Simulation summary

Within harmonic transition-state theory on optB88-vdW//rev-vdW-DF2, the reaction Rh(C2H4)2(acac)* → Rh(C2H4)(acac)* + C2H4* on Rh(111) precovered with 10.2 Si per nm² (1.57 nm² cell, acac: acetylacetonate) (remark: the same calculation in rev-vdW-DF2 missed its lab check on clean surfaces' barriers; no saddle was found on the path; may be too fast, as any rise to the separated fragments isn't counted; further bonds break past the saddle) is found to have a log10 of the reactive sticking coefficient at 300 °C of 0.0. the dissociation of adsorbed IrCl3 into adsorbed IrCl2 and Cl on Si-precovered Ir(111) (7.8 Si atoms per nm²) (slab area 1.03 × 10⁻¹⁴ cm² per cell) was studied in harmonic transition-state theory on rev-vdW-DF2 (remark: this method missed its lab check on clean surfaces' barriers; the surface itself rearranges; may be too fast, as any rise to the separated fragments isn't counted), where its log10 of the reactive sticking coefficient at 300 °C equals 0.0. Within harmonic transition-state theory on rev-vdW-DF2, the surface reaction CH3OH_ads → CH3O_ads + H_ads on Ru(0001) with 5.9 × 10¹⁴ cm⁻² of preadsorbed CH3 (slab area 1.02 × 10⁻¹⁴ cm² per cell) (remark: this method missed its lab check on clean surfaces' barriers; any barrier to entering the layer is left out) is found to have a decadic logarithm of the reactive sticking coefficient at 300 °C in the absence of blocking by the layer of -2.8. the reaction Mo(CH2CHCH2)Cp(CO)2* → MoCp(CO)2* + CH2CHCH2* on Mo(321) precovered with 10.8 NH per nm² (slab area 1.67 × 10⁻¹⁴ cm² per cell) was studied in harmonic transition-state theory on RPBE//rev-vdW-DF2 (remark: only an estimate, as no saddle converged; may be too fast, as any rise to the separated fragments isn't counted), where its decadic logarithm of the reactive sticking coefficient at 300 °C in the absence of blocking by the layer equals -27.3.